[revPBE] spinel zinc ferrite (remark: the highest polar mode's): νTO(Γ) = 449 cm-1
[PBEsol] anti-ReO3 copper nitride (remark: the highest polar mode's): νTO(Γ) = 672 cm-1
[r²SCAN+D4] rock-salt sodium bromide: νTO(Γ) = 143 cm-1; vs measured: zone-centre TO phonon 134 cm⁻¹ (infrared reflectivity oscillator fit)
[r²SCAN0] Al2W3O12 (aluminum tungstate) (space group Pbcn) (remark: the highest polar mode's): νTO(Γ) = 1097 cm-1
[PBEsol] chalcopyrite AgGaS2 (space group I-42d) (remark: the highest polar mode's): νTO(Γ) = 351 cm-1
[r²SCAN+D4] Li3NiCoMnO6 (space group C2) (remark: the highest polar mode's): νTO(Γ) = 614 cm-1
[r²SCAN] scheelite-type SrMoO4 (space group I41/a) (remark: the highest polar mode's): νTO(Γ) = 811 cm-1
[PBEsol] wolframite-type magnesium tungstate (remark: the highest polar mode's): νTO(Γ) = 856 cm-1
[r²SCAN] zinc-blende GaAs (space group F-43m) (remark: from a repeat of the vibrations alone): νTO(Γ) = 266 cm-1; vs measured: zone-centre TO phonon 270 cm⁻¹ (zincblende, k = 0)
[PBE0] K2CrO4 (space group Pnma) (remark: the highest polar mode's): νTO(Γ) = 994 cm-1
[MS2] rock-salt AgF (space group Fm-3m): νTO(Γ) = 187 cm-1; vs measured: zone-centre TO phonon 176 cm⁻¹ (low temperature)
[r²SCAN+D4] cubic BaZrO3 (space group Pm-3m) (remark: the highest polar mode's): νTO(Γ) = 501 cm-1